Compound & Space group & Theory & Remark & Result & expt. \\
\hline
omega-WB$_{2}$ & - & r2SCAN & - & ρ$_{calc}$ 12.45 g/cm^3; decomposition energy (negative if stable) 34 meV atom⁻¹; cohesive energy 7.12 eV atom⁻¹; DOS at the Fermi level 0.25 per eV per atom & WB2 (hexagonal): density = 12.75 g/cm³ \\
Sc$_{5}$Pt$_{3}$(0001) & P6$_{3}$/mcm & r2SCAN & on (0001), C next to Sc, H to Pt and Sc & dissociative adsorption barrier of gas-phase CH$_{4}$ (r2SCAN) 0.52 eV; dissociation barrier of adsorbed CH$_{4}$ (r2SCAN) 0.77 eV; energy of the CH$_{4}$ dissociation transition state with the r2SCAN functional 0.52 eV & - \\
ScAlN$_{2}$ & R$\bar{3}$m & r2SCAN & - & E$_{f}$ -1.72 eV atom⁻¹ & - \\
Hf$_{3}$Ni$_{6}$Si$_{8}$ & P4/mmm & r2SCAN & - & cell volume per atom 13.6 Å3/atom & - \\